Simulation summary

Al2Ru3Si (Cmmm)
functional: MACE-MPA-0 (machine-learned potential)
lowest optical phonon at the zone centre (negative if imaginary): 119.6 cm⁻¹

Ag4SbBi (F-43m)
functional: SevenNet-l3i5 (machine-learned potential)
lowest optical phonon at the zone centre (negative if imaginary): -33.38 cm⁻¹

Sr2UCdO6 (Fm-3m)
functional: MACE-MPA-0 (machine-learned potential)
lowest optical phonon at the zone centre (negative if imaginary): -194.5 cm⁻¹

Pb2BaTe2Se (Immm)
functional: DFT-LDA
lowest optical phonon at the zone centre (negative if imaginary): 39.68 cm⁻¹